Simulation summary

r2SCAN+rVV10 run on SSb2Te2 in R3m, no. 160 (remark: doubtful: it includes the strain energy of another functional's geometry) finished: formation energy from the elements = -0.15 eV per atom
PBE run on Pt3Se2Te4 in Cm, no. 8 finished: unit cell dimension a = 12.72 Å, lattice parameter b = 3.996 Å, unit-cell edge length c = 8.789 Å, conventional unit-cell parameter β = 95.26 deg
PBE run on KSbO3 in R-3 finished: computed Eg = 2.89 eV
PBEsol run on chalcopyrite cadmium germanium diphosphide, (110) surface, 8.1 Å film finished: electron affinity χ = 4.51 eV [measured: CdGeP2 (chalcopyrite, I-42d): electron affinity = 3.98 eV]
MACE-MPA-0 (machine-learned potential) run on C7GeSi6Sn2 in Imm2, no. 44 finished: bulk modulus = 136 GPa
MACE-MPA-0 (machine-learned potential) run on AsGe2SbTe5 in P3m1, no. 156, neutral As_Ge center (site 2 of 2), 36-atom cell, from the pure elements (remark: doubtful: it includes the strain energy of another functional's geometry) finished: defect formation energy = 0.34 eV
PBE run on SnSiGe2 in P3m1, Sb substituting for Sn, 25% Sb (remark: doubtful) finished: near-Fermi-level density of states (DOS, window half-width ≈ 0.4 eV) = 0.237 states/eV per atom
HSE06@PBE run on AlAsGa2P2 in P3m1, no. 156, (11-20) surface, 7.9 Å film finished: computed lowest direct bandgap = 2.251 eV
MACE-MPA-0+D3(BJ) (machine-learned potential) run on ordered MoS1.25Se0.25Te0.5 in Cm, no. 8 finished: Hill shear modulus = 29.61 GPa, Young's modulus (Voigt–Reuss–Hill average) = 75.46 GPa, Poisson's ratio (Hill) = 0.274
PBE run on ordered Sn0.25Si0.75 in P-4m2, no. 115, neutral V_Si center (next to 2 Si and 2 Sn), 32-atom cell (remark: doubtful) finished: M_tot per cell = 0.485 μB, max. atomic spin moment ms = 0.045 μB
PBEsol run on ordered CsCl0.6Br0.4 in Cmmm, no. 65, neutral Br_Cl center (site 2 of 2), 30-atom cell, from the pure elements finished: defect formation energy = 0.19 eV
PBE run on ordered Zr0.25Ti0.75N in R-3m, no. 166, (11-20) surface, 6.1 Å film finished: electron work function = 3.11 eV
LDA run on MgZnO2 in P3m1, (11-20) surface, 8.2 Å film finished: ionization potential = 6.14 eV
r2SCAN+D3(BJ) run on KS2Y in R-3m, no. 166 finished: computed lowest direct bandgap = 3.411 eV
PBE run on molybdenum monophosphide (MoP) in P3m1, no. 156, C_P center, 1 in 18 finished: near-Fermi-level density of states (DOS, window half-width ≈ 0.4 eV) = 0.427 states/eV per atom
PBE run on Ga4AlAs5 in Cm, neutral As vacancy (site 2 of 5), 30-atom cell finished: average displacement of first-nearest-neighbor atoms away from the defect site = -0.245 Å, largest displacement magnitude among host-lattice atoms = 0.552 Å
PBE run on ordered InP0.4As0.6 in Imm2, no. 44 finished: unit cell dimension a = 4.311 Å, lattice parameter b = 21.56 Å, unit-cell edge length c = 6.088 Å
MACE-MPA-0 (machine-learned potential) run on ordered Mg0.5Cd0.5Sn0.5Ge0.5O3 in R3, no. 146 finished: mean atomic volume = 11.3 Å^3/atom
PBEsol run on AlAsIn2P2 in Cm, no. 8, (010) surface, 8.2 Å film finished: electron affinity χ = 4.04 eV
PBEsol run on AgLiTa2Te6 in C2/m, no. 12, (010) surface, 5.5 Å film finished: electron affinity χ = 4.78 eV
MACE-MPA-0+D3(BJ) (machine-learned potential) run on ordered In0.75Ga0.25Se in Cm, no. 8 finished: bulk modulus = 28 GPa
PBEsol run on Mg3SeTe2 in I-4m2, no. 119, neutral V_Mg center (next to 4 Te), 30-atom cell, from the pure elements finished: defect formation energy = 3.93 eV
MACE-MPA-0 (machine-learned potential) run on AlAs3Ga2 in Imm2, no. 44 finished: mean atomic volume = 23.5 Å^3/atom
PBE run on ordered AlAs0.5P0.5 in P4/mmm, no. 123 finished: mean atomic volume = 17.5 Å^3/atom